First-principles data

According to r2SCAN+U, nickel(III) fluoride [R-3] has a largest atomic magnetic moment of 1.68 μB, a volume magnetization μ0M of 0.27 T and a FM stabilisation energy against the most favourable competing order of 10 meV per magnetic atom.
According to r2SCAN, tetragonal BiOCl [P4/nmm] has a ρ_calc of 7.52 g/cm3, a decomposition energy (negative if stable) of -98 meV atom⁻¹ and a cohesive energy per atom of 3.56 eV per atom. In the lab, it shows a density of 7.72 g/cm³ (bismoclite).
According to PBE, TaFeAs4 [Cm] has a V/N of 17.0 Å3/atom.
At the r2SCAN level, Zr5BeGe3 [P63/mcm] shows a computed bandgap of 0.00 eV.